Calculated properties

We ran DFT (r2SCAN) on Cr2SiO4 in #70 and found that its G-modulus is 69 GPa and its elastic modulus (E) is 173 GPa.
When Cr2Mn3H5 in #139 is calculated with DFT (r2SCAN), the bulk elastic modulus is 145 GPa.
We ran DFT (r2SCAN) on ScVGe in #129 and found that its D_calc is 5.48 g/cm3, its energy above the lowest-energy combination of other phases is 13 meV/atom, its crystal binding energy relative to isolated atoms is 4.88 eV/atom and its DOS at the Fermi level is 0.48 per eV per atom.
We ran DFT (r2SCAN) on Mn5Ir3Pd4 in P4/mmm and found that its D_calc is 12.38 g/cm3, its energy above the lowest-energy combination of other phases is 189 meV/atom, its crystal binding energy relative to isolated atoms is 4.77 eV/atom and its DOS at the Fermi level is 0.74 per eV per atom.